Mo2PtCo (Pmm2) | DFT (r2SCAN) | lowest optical phonon at the zone centre (negative if imaginary): 121.1 cm⁻¹
MgZn2F6 (P-31m) | r2SCAN+D4 | lowest optical phonon at the zone centre (negative if imaginary): 78.88 cm⁻¹ | mean electronic relative permittivity: 2.265 | long-wavelength refractive index (mean over directions): 1.505 | birefringence (extraordinary less ordinary index): -0.042